Calculated properties

Crystal, Space group, Case, Method, Remark, Surface energy [J/m2]
(11-20)-oriented LaIrNi2 surface, "R3m, #160", film 4.2 angstroms in thickness, PET-OMat-S (machine-learned potential), -, 1.50
(11-20)-oriented CrAlF6 surface, "R-3, #148", film 12.4 angstroms in thickness, HSE06, -, 0.94
(11-20)-oriented PdS surface, "P63/mmc, #194", film 9.0 angstroms in thickness, GGA-PBEsol, -, 0.64
(100)-oriented Tl3In2I5 surface, "C2/m, #12", film 14.0 angstroms in thickness, PET-OMat-S (machine-learned potential), "doubtful: the cells may differ in a second way, such as a distortion that only some of them made, so their differences needn't come from the stated change", 0.13
(11-20)-oriented Ag6Cu surface, "R-3m, #166", film 7.1 angstroms in thickness, GGA-PBEsol, -, 1.21
Ca2Ir2InSn3, Cm, "(010) surface, 8.7 Å film", r²SCAN, -, 1.15
(010)-oriented CdSnO3 surface, "P21/m, #11", film 11.4 angstroms in thickness, SG4, doubtful: it includes the strain energy of another functional's geometry, 1.09
(10-10)-oriented TiNiSi surface, "P-62m, #189", film 5.2 angstroms in thickness, GGA-PBEsol, -, 2.92
(100)-oriented BaIr2As2 surface, "I4/mmm, #139", film 8.1 angstroms in thickness, HISS+SOC, doubtful: it includes the strain energy of another functional's geometry, 0.84
(010)-oriented IrPdSi2 surface, "Pmc21, #26", film 12.1 angstroms in thickness, MACE-MPA-0 (machine-learned potential), -, 1.82
(100)-oriented TaMo2B2 surface, "P4/mbm, #127", film 12.1 angstroms in thickness, GGA-PBEsol, -, 3.26
(100)-oriented TiTaW4 surface, "Cmmm, #65", film 8.9 angstroms in thickness, LDA, doubtful: it includes the strain energy of another functional's geometry, 3.24
La2GaTe, Cmcm, "(001) surface, 13.1 Å film", SevenNet-l3i5 (machine-learned potential), -, 0.54
(001)-oriented Pt5Ni7 surface, "C2/m, #12", film 11.0 angstroms in thickness, MEAM (force field), -, 1.93
(110)-oriented CrCo2Ge Heusler alloy surface, -, film 4.0 angstroms in thickness, HSE06, doubtful: it includes the strain energy of another functional's geometry, 1.98
(001)-oriented CaIrInGa2Al surface, "Pmma, #51", film 7.1 angstroms in thickness, SevenNet-l3i5 (machine-learned potential), -, 0.51
(100)-oriented Au3In5Sn surface, "Imm2, #44", film 9.2 angstroms in thickness, HSE06, doubtful: it includes the strain energy of another functional's geometry, 0.62
(100)-oriented SrMgGaGe2 surface, "I-4m2, #119", film 6.5 angstroms in thickness, HSE12s, doubtful: it includes the strain energy of another functional's geometry, 0.79
NpAsS, P4/nmm, "(100) surface, 5.7 Å film", PBEsol+D3(BJ), doubtful: it includes the strain energy of another functional's geometry, 2.02
(100)-oriented BeCu2Br4 surface, "I-42m, #121", film 5.6 angstroms in thickness, GGA-PBEsol, -, 0.14
(101)-oriented LaGa6 surface, "P4/nbm, #125", film 9.4 angstroms in thickness, PET-MAD-S 1.6 (machine-learned potential), doubtful, 0.83
(010)-oriented Ti2WCu4Al surface, "P21/m, #11", film 6.7 angstroms in thickness, PET-OMat-S (machine-learned potential), -, 1.90
(100)-oriented CaCoNiSi2 surface, "I-4m2, #119", film 5.8 angstroms in thickness, GGA-PBEsol, -, 1.72
(110)-oriented Hf2VZn surface, "P4/mmm, #123", film 6.9 angstroms in thickness, r²SCAN, doubtful, 1.70